{"compound": "HCl-covered Ge(110):H (one H atop each top-layer Ge atom, 2.2 adsorbed HCl per nm²)", "system": "A = 1.36 nm² per surface cell", "method": "HSE06//r2SCAN+rVV10", "remark": "a rebuilt layer, which a real surface needn't reach; r2SCAN+rVV10 missed its lab check on level shifts", "highest occupied level of the slab's upper half (relative to vacuum) [eV]": -5.23, "lowest unoccupied level of the slab's upper half (relative to vacuum) [eV]": -3.71}